DFT results

Compound & Symmetry & Case & Theory & Remark & Result \\
\hline
orthorhombic NiSi (nickel monosilicide) & Pnma, orthorhombic & interstitial helium atom, lowest-energy site, He coordinated by 4 Si and 6 Ni & DFT-r2SCAN & - & d$_{min}$(He-Si) 2.03 Å; d$_{min}$(He-Ni) 2.11 Å; separation of the helium atom from the closest ideal He-neighboring silicon lattice site 1.88 Å \\
reactant-complex minimum on the gas-phase potential energy surface for HfI$_4$ + Si(NH$_2$)(OSiH$_3$)$_3$ → Hf(NHSi(OSiH$_3$)$_3$)I3 + HI & - & singlet; second reactant: a molecular model of an amino group on oxide; surface modeled: silicon oxynitride & ωB97X-D3(BJ) & - & entropy difference ΔS vs. free reactants (298 K, 1 bar) -238.9 J/(mol K); length of the additional Hf-O bond between the two reactants 2.33 Å; Mayer bond order for the additional inter-reactant Hf-O bond 0.29; net Hirshfeld charge on the first reactant moiety -0.21 e \\
a-SiO$_2$ with an OH site density of 4.1 sites/nm² & - & dicarbonyl(cyclopentadienyl)(ethyl)ruthenium adsorbed, 1.45 nm² supercell & r2SCAN+rVV10 & one patch of a glass that a learned potential made; the slab has a lower form & minimum O(molecule)–H(surface) distance 1.78 Å; net charge of the adsorbed molecule by Bader charge analysis 0.03 e \\
B–O bond cleavage in B(OH)$_2$-OB(OH)$_2$ (a cluster model of B$_2$O$_3$) by H$_3$PO$_4$ in aqueous solution & - & 3 extra explicit H2O, [etchant] = 1 M, associative pathway & ωB97M-V/SMD//B3LYP-D4 & this method missed its lab check & Gibbs energy of activation at 25 °C taken as the largest increase from the reactants or any preceding minimum 45.7 kJ mol⁻¹; lg(k/s⁻¹) per bond from Eyring theory at 25 °C and c(etchant) = 1 mol/L 4.8; base-10 logarithm of the second-order rate constant per bond in L/(mol·s) from the Eyring equation at 25 °C and infinite dilution 4.8 \\
amorphous Al2O3 with 7.2 OH per nm² & - & bis(ethylcyclopentadienyl)ruthenium adsorbed on a full inhibitor layer of bis(dimethylamino)dimethylsilane (bound by SiMe2(NMe2)2 + H* → SiC4H12N* + C2H7N; 1.8 per nm²), 1.11 nm² cell & HSE06-D3(BJ)//r2SCAN+rVV10 & not checked against measurements; one patch of a glass that a learned potential made; the slab has a lower form & non-dissociative adsorption energy (negative if bound) -0.77 eV \\
HNMe2 adsorbed on hydroxylated rutile SnO2(110), with 4.7 terminal OH and 4.7 bridging OH per nm² & - & adsorbed as the whole molecule, 0.78 per square nanometre & HSE06-D3//r2SCAN+rVV10 & not checked against measurements; depends on the slab's thickness & E$_{slab}$+ads − E$_{slab}$ − E$_{ads}$,free -0.73 eV \\
CoAl & Pm-3m & Cl trapped at a vacancy of Al, Cl next to 8 Co and 1 Al, including the vacancy's formation, Cl taken from Cl2 gas, removed Al referred to the pure element & DFT-r2SCAN & not checked against measurements; run without spin, though r2SCAN would give the crystal moments & heat of solution without zero-point correction 5.45 eV; zero-point-corrected energy of solution ΔE$_{sol}$ 5.48 eV \\
CH$_2$CHCHCH$_2$O(ads) → CH$_2$CHCHCHO(ads) + H(ads) on the Ir(211) surface & - & - & harmonic transition-state theory on optB88-vdW//rev-vdW-DF2 & the same calculation in rev-vdW-DF2 missed its lab check on barriers & log10 k$_{fwd}$ (s⁻¹) at 200 °C 6.2; log10 k$_{fwd}$ (s⁻¹) at 300 °C 7.3; log10 k$_{fwd}$ (s⁻¹) at 400 °C 8.1; log10 k$_b$ (s⁻¹ per site, unit coverages) at 300 °C 0.8 \\
wz-GaN:Ca,Zr with 25% Ca and 25% Zr as percentages of all cation sites & - & σ = 0, single SQS configuration, Ga$_{24}$Ca$_{12}$Zr$_{12}$N$_{48}$ & r2SCAN+rVV10 & - & theoretical density 4.944 g/cc; effective polar phonon frequency perpendicular to c 479 cm⁻¹; effective polar phonon frequency along c 401 cm⁻¹ \\
suspended 6-cation-layer-thick membrane cut parallel to the (101) plane of polar orthorhombic HfO$_2$ (Pmn2_1) & - & indexed on a 3.4 × 5.1 × 3.8 Å cell, 1×2 cell, with 1 × (O²⁻ added on the positive face and O²⁻ taken off on the negative face) per 52 Å² cell & r2SCAN+rVV10 & not checked against measurements; it may have no barrier to the lower form; only metastable & polar displacement at the film centre normalised to bulk, projected on the bulk polarisation direction 114 %; magnitude of the in-plane relative cation–anion displacement in the middle of the slab 0.203 Å; cation off-centering with respect to the anion sublattice in the middle of the film, toward the positive face 0.309 Å \\
CH$_3$I(ads) on NbSi$_2$(10$\bar{1}$2) with Si termination & - & - & optB88-vdW//rev-vdW-DF2 & the same calculation in rev-vdW-DF2 missed its lab check & chemisorption or physisorption energy (negative if bound) -0.69 eV; energy of formation from CH$_4$(g), HI(g) and H$_2$(g) -0.06 eV \\
SiH$_4$ adsorbed on the Si-terminated (10$\bar{1}$1) surface of hexagonal MoSi$_2$ & - & - & rev-vdW-DF2 & this method missed its lab check & chemisorption or physisorption energy (negative if bound) -0.23 eV \\
the reaction RhF* → Rh* + F* on Rh(111) & - & - & optB88-vdW//rev-vdW-DF2 & this method puts whole depositions too far uphill & ΔE of reaction with adsorbates at infinite separation 0.60 eV \\
tetragonal Pd$_2$SrSi$_2$ & I4/mmm, tetragonal & r2SCAN-relaxed structure & HSE06 + Boltzmann transport with a constant mean free path & the same calculation in r2SCAN missed its lab check & single-band carrier concentration at 295 K from the absolute value of the mean R$_H$ 16.8 ×10²² cm⁻³; Hall mobility μ$_H$ at 295 K per nanometer of mean free path 0.337 cm²/Vs \\
V_O with added S near the a-Al$_2$O$_3$/a-InGaZn$_4$O$_7$ interface & - & distance from interface 1 into the amorphous Al$_2$O$_3$: 0.1 Å & DFT-r2SCAN & one site in one model; shallow levels aren't counted; the defect moves or rebonds away from this site; includes a wider rearrangement of the stack; a charge that is stable in HSE06 wasn't tried in r2SCAN; its depth differs with its charge & equilibrium trap charge state with E$_F$ at E$_v$ of a-InGaZn$_4$O$_7$ 2 e; thermodynamically stable charge state for E$_F$ at the a-InGaZn$_4$O$_7$ CBM 0.00 e \\
W_S in free-standing monolayer 2H-WS$_2$ under 2% biaxial tensile strain & - & - & dielectric-dependent range-separated hybrid r2SCAN & - & q at E$_F$ = E$_{VBM}$ + E$_g$/2 0.00 e; upper limit of the stable charge-state range 1 e; minimum stable defect charge q$_{min}$ -1 e \\
Pt(111) with 8.4 O/nm² on the terrace & - & etch step *PtO + *O → PtO2(g) (the Pt is an adatom, and takes O from the terrace), 1.07 nm² surface cell & r2SCAN+rVV10 & the saddle may be that of another motion & zero-point correction to the activation barrier -0.02 eV \\
P(NMe2)3 adsorbed on bare Cu(111) & - & adsorbed as the whole molecule, 1.14 per square nanometre & r2SCAN+rVV10 & - & shortest adsorbate–surface P–Cu distance 2.30 Å; largest P-N bond length change upon adsorption -0.029 Å \\
the aqueous reaction HF + SiH3(OSiH3) → SiH3F + SiH3(OH) & - & undissociated molecules at 1 mol/L in pure water, no explicit solvent & ωB97M-V/C-PCM//B3LYP-D4 & checked against only a few measurements & change in Gibbs energy on reaction at 25 °C -22.6 kJ mol⁻¹ \\
hexagonal ReTaSi & P$\bar{6}$2m, hexagonal & r2SCAN-relaxed structure & r2SCAN + Boltzmann transport with a constant relaxation time & this method missed its lab check on Hall coefficients for a constant mean free path; the mean Hall coefficient's sign depends on the scattering that is assumed; may not be converged & ordinary low-field Hall coefficient R$_H$ for B ∥ a at 295 K (negative for electrons) -2.40 ×10⁻¹⁰ m³/C; low-field ordinary R$_H$ (295 K, H ∥ c) -2.09 ×10⁻¹⁰ m³/C; directional mean of the ordinary Hall coefficient for ω$_{cτ}$ ≪ 1 at 295 K (R$_H$ < 0 for electrons) -2.30 ×10⁻¹⁰ m³/C \\
bare W(110) slab & - & reaction APTES → C9H22NO3Si* + H* (by C-H scission; APTES = (3-aminopropyl)triethoxysilane), at a gas pressure of 10 Pa, in a 1.13 nm² simulation cell & transition-state theory on rev-vdW-DF2//r2SCAN+rVV10 & this method missed its lab check on sticking probabilities; with estimated vibrations & Arrhenius activation energy of the surface reaction starting from the adsorbed state at 250 °C 0.27 eV; decadic logarithm of the rate coefficient in s⁻¹ for reaction out of the adsorbed state at 250 °C 10.2; log10 of the reverse rate constant in s⁻¹ at 250 °C 4.0; lg of the reactive collision probability at the surface at 250 °C 0.0 \\
gaseous TeI3 & - & name: tellurium triiodide & ωB97M-V without VV10//ωB97X-D3(BJ) & not checked against measurements & α$_{iso}$ (static, electronic) 25.6 Å³ \\
gas-phase oxidative addition Ru(acac)2(CO) + HCl → RuH(acac)2Cl(CO) & - & acac: acetylacetonate & PW6B95-D3(BJ)//ωB97X-D3(BJ) & the same calculation in ωB97M-V missed its lab check on transition metals' reaction enthalpies; a species has a lower, rearranged form & Δ$_r$H(298 K) 40.3 kJ mol⁻¹ \\
h-BN-like bulk Al$_{0.67}$Sc$_{0.33}$N (layers kept flat) with 8.33% cation-site Ca and 8.33% anion-site O substitution & - & σ = 0, single SQS configuration, Al$_{28}$Sc$_{16}$Ca$_4$N$_{44}$O$_4$ & HSE06 on r2SCAN+rVV10 geometries & this method missed its lab check & computed bandgap energy (counting any defect levels) 2.70 eV \\